Zr3InC [Pm-3m], Nb incorporated on the Zr sublattice (Nb_{Zr}), 4.17% Nb doping / HSE06 hybrid DFT / D(E) averaged from about 0.4 eV below to about 0.4 eV above E_F 0.412 states/eV per atom
La4BiAsSe2 [P2/m], neutral interstitial La (La_{i}), 32-atom supercell / DFT (PBEsol) / D(E) averaged from about 0.4 eV below to about 0.4 eV above E_F 0.504 states/eV per atom
V6RhPd [Pm-3], neutral C interstitial defect (C_{i}), 32-atom supercell / r²SCAN+SOC / D(E) averaged from about 0.4 eV below to about 0.4 eV above E_F 1.041 states/eV per atom
L12 titanium trialuminide [Pm-3m] / SCAN+rVV10 / D(E) averaged from about 0.4 eV below to about 0.4 eV above E_F 0.525 states/eV per atom
A15 Ti3Ir [Pm-3n], Zn incorporated on the Ti sublattice (Zn_{Ti}), 4.17% Zn doping / optB86b-vdW / D(E) averaged from about 0.4 eV below to about 0.4 eV above E_F 1.275 states/eV per atom
L21 MnCo2Ge, As incorporated on the Co sublattice (As_{Co}), 25% As doping / HSE06 hybrid DFT / D(E) averaged from about 0.4 eV below to about 0.4 eV above E_F 0.284 states/eV per atom / spin polarization near E_F 12.69 % / total magnetic moment per cell 12.04 μB / maximum site-projected spin moment 4.075 μB
Cu6Zn6In [C2/m], neutral missing Zn atom (v_{Zn}) (site 3 of 3), 26-atom supercell / r2SCAN meta-GGA / D(E) averaged from about 0.4 eV below to about 0.4 eV above E_F 0.262 states/eV per atom
Sr2ZnSb2 [Ibam], Sn incorporated on the Sb sublattice (Sn_{Sb}), 1 of 12 replaced / DFT (PBEsol) (remark: doubtful: it relaxed to a cell whose proportions differ from the given one's by over 8%) / D(E) averaged from about 0.4 eV below to about 0.4 eV above E_F 0.239 states/eV per atom
Re2VSe5Te [Cm] / rev-vdW-DF2 / D(E) averaged from about 0.4 eV below to about 0.4 eV above E_F 0.434 states/eV per atom
Sr2AuZn4Ge3 [C222], Ca incorporated on the Sr sublattice (Ca_{Sr}), 1 of 6 replaced / HSE06 hybrid DFT / D(E) averaged from about 0.4 eV below to about 0.4 eV above E_F 0.237 states/eV per atom
LaCuAs [Cmcm] / DFT (PBEsol) / D(E) averaged from about 0.4 eV below to about 0.4 eV above E_F 0.621 states/eV per atom
Mg5Au4Ge [P4/mmm], neutral missing Mg atom (v_{Mg}) (site 2 of 3), 40-atom supercell / BEEF-vdW / D(E) averaged from about 0.4 eV below to about 0.4 eV above E_F 0.279 states/eV per atom